Calculated properties

## tetragonal MgCaSb2 in I4/mmm, tetragonal
DFT-r2SCAN results
formation energy from the elements: -0.77 eV atom⁻¹